First-principles data

Within DFT-PBE, Fe8CN (space group No. 225) is found to have a mean density of states in a window of roughly ±0.4 eV centred on E_F of 1.077 states/eV per atom, a degree of spin polarisation around E_F of -38.91 %, a frequency of the highest optical mode at Γ in the computed cell of 700.0 1/cm, a largest local spin magnetic moment μ_spin of 2.990 μ_B and a mixing enthalpy with respect to Pm-3m Fe4N and Pm-3m Fe4C of 11.68 meV/atom.

Cd3Zn2S3Se2 (space group No. 160) was studied in DFT (r2SCAN), where its theoretical lowest direct bandgap equals 1.214 eV.

Within PET-OMat-S+D3(BJ) (machine-learned potential), an isolated sheet of HfZrS4 (space group No. 12) (number of layers: 1) is found to have a ΔE_f of -1.59 eV/atom.

CdZn2SSe2(0 1 0) surface (space group No. 8) (4.1 Å thick) was studied in DFT-PBE, where its mean distance to the closest neighbouring atom equals 2.360 Å, its geometric slab thickness excluding atomic radii equals 2.579 Å and its separation of the closest pair of atoms equals 2.266 Å.